DFT results

r²SCAN + SOC run on YCo2Al in Pmma finished: orbital magnetic moment of yttrium with spins along the b axis = -0.016 μB, orbital magnetic moment of aluminum with spins along the b axis = -0.002 μB, orbital moment per Y atom (M ∥ a) = -0.006 μB, orbital moment per Al atom (M ∥ a) = -0.004 μB
r2SCAN run on Ag3AuZn3 in Cmmm finished: electric field gradient (EFG) V_zz at gold nuclei = -3.51 ×10²¹ V/m², (V_xx − V_yy)/V_zz at the Au site = 0.71, modulus of the gold nuclear quadrupole coupling e²Qq/h = 46.4 MHz, Au NQR frequency ν_NQR (highest line) = 25.1 MHz
r2SCAN run on ordered KHg0.5Cd0.5F3 in P21/c finished: electric field gradient (EFG) V_zz at mercury nuclei = -2.62 ×10²¹ V/m², (V_xx − V_yy)/V_zz at the Hg site = 0.60
r2SCAN run on PtSn4 on InGaAs2(001) finished: interface energy per unit area = 0.72 J/m^2